Computed values

Cu3HfSb2 (space group P4mm) / PBE / volume: 18.5 Å³ per atom
hafnium zirconate (HfZrO4) (space group Pc), V_O⁰ defect (site 2 of 4), 24-atom cell, chemical potentials of the pure elements / PBE / formation energy: 6.14 eV